With r2SCAN+rVV10, we obtain for Hg3Re2O8 in C2/m (no spin) a mean atomic volume of 19 A^3/atom.
With r2SCAN+U, we obtain for Na<sub>3</sub>Fe<sub>6</sub>O<sub>10</sub> in C2/c, #15 a calculated density of 4.57 g cm⁻³ and a formation energy ΔE<sub>cp</sub> relative to the most competing phases of 49 meV per atom.
With r2SCAN+rVV10, we obtain for K<sub>2</sub>UGeO<sub>6</sub> in P4<sub>2</sub>/m, #84 a net magnetic moment μ of 0.0 μB per atom.
Calculations on La<sub>2</sub>Os<sub>4</sub>Be<sub>4</sub>I in I4/mmm, #139 with r2SCAN+rVV10 yield a calculated density of 10.19 g cm⁻³, an E<sub>coh</sub> of 5.78 eV per atom and a density of states at the Fermi energy of 0.51 per eV per atom.
With r2SCAN+rVV10, we obtain for vacancy-ordered double perovskite Cs<sub>2</sub>PdBr<sub>6</sub> a mean atomic volume of 33 A^3/atom.
Calculations on PtBr2 in P21/c with r2SCAN+rVV10 yield a formation energy from the elements of -0.3 eV per atom. Measurements on PtBr2 (phase not stated) find a formation enthalpy of -82 kJ/mol (298 K).
With PBE with spin-orbit coupling, self-consistent, we obtain for KCrF4 in P4/mbm a magnetic anisotropy constant K (PBE, self-consistent) of -0.13 MJ/m³ and an anisotropy energy per magnetic atom calculated self-consistently with PBE of -0.068 meV.
With r2SCAN+U+rVV10, we obtain for LiMnRuCl6 in C2 (remark: the magnetic order is undecided) a net magnetic moment μ of 0.0 μB per atom.